Calculated properties

compound & symmetry & case & theory & distance from Pd to its nearest atom (at the core) [Å] & Löwdin charge of Pd (at the core) [e] & distance of its best site from the core's centre [Å] & excess Voronoi volume of its best site in the clean core [%] \\
\hline
W & Im3̄m, #229 & Pd_W at a ⟨100⟩-type edge dislocation, dislocation with b = ⟨100⟩ lying along ⟨011⟩ in the (011) slip plane, defect–image distance 8.9 Å along the line & PBEsol & 2.57 & 0.34 & 1.6 & -5.7 \\